HSE06 + spin-orbit coupling predicts that BaP10 in Cmc21 has a undoped carriers of each sign (900 K) of 2.7e+15 per cm³. r²SCAN + spin-orbit coupling predicts that BaWN3 in C2/m (remark: The undoped crystal's own electrons and holes change the coefficient by 10 μV/K or more up to 10¹⁸ per cm³ at 900 K, and the second set's often at heavier doping and lower temperature too. Those values hang on the gap, and on giving electrons and holes the same relaxation time. r2SCAN usually makes a gap too narrow. HSE06 gives these bands a gap of 2.02 eV) has a undoped carriers of each sign (900 K) of 1.9e+17 per cm³. r²SCAN + spin-orbit coupling predicts that SmAuSn in P63mc (remark: The undoped crystal's own electrons and holes change the coefficient by 10 μV/K or more up to 10²⁰ per cm³ at 300 K, up to 10²⁰ at 600 K and up to 10²⁰ at 900 K, and the second set's often at heavier doping and lower temperature too. Those values, of which some even have their sign reversed, hang on the overlap, and on giving electrons and holes the same relaxation time. r2SCAN can close a real gap. In the DFT code and without spin-orbit coupling, HSE06 gives these bands no gap) has a undoped carriers of each sign (300 K) of 2e+20 per cm³, a undoped carriers of each sign (600 K) of 2.4e+20 per cm³ and a undoped carriers of each sign (900 K) of 3e+20 per cm³. HSE06 + spin-orbit coupling gives CuGaS2 in Pmn21 a undoped carriers of each sign (600 K) of 2e+16 per cm³ and a undoped carriers of each sign (900 K) of 4e+17 per cm³.